First-principles data

* (10-1) Ga<sub>2</sub>Nd<sub>2</sub>O<sub>7</sub>Sr surface (space group P2<sub>1</sub>/c): r2SCAN surface energy 1.0 J m⁻²
* (H3O)HgF3 (space group R3c): r2SCAN+rVV10 compression modulus 58 GPa